First-principles data

CoPdAg2F6 [P-1, No. 2], (110) slab, t_film = 9.6 Å by HSEsol → ionization potential (IP) 6.15 eV
AuRhNb [I4mm, No. 107], (110) slab, t_film = 4.7 Å by LDA (remark: doubtful: it includes the strain energy of another functional's geometry) → specific surface energy 1.85 J/m^2
Ni6Pt2LaCaB2 [P6/mmm, No. 191], neutral calcium on the platinum site (Ca_Pt), 36-site supercell, all Δμ = 0 relative to the elemental phases by r2SCAN → defect formation energy 0.94 eV
CoMo5Ta6 [Immm, No. 71], (001) slab, t_film = 20.2 Å by optPBE-vdW → work function 4.82 eV
BaAg3Sb2 [C2/m], (110) surface, 13.2 Å film by PBEsol → specific surface energy 0.65 J/m^2
NiFr2H2F2 [Fmmm, No. 69] by r2SCAN → average electron effective mass 1.12 m₀
Nb5Au2 [I4/mmm] by r2SCAN+SOC → electronic density of states near the Fermi level (within about 0.4 eV) 0.879 states/eV per atom
TiAg, (101) film, about 14 Å thick, with Cu for the outermost Ag by r2SCAN → work function 4.19 eV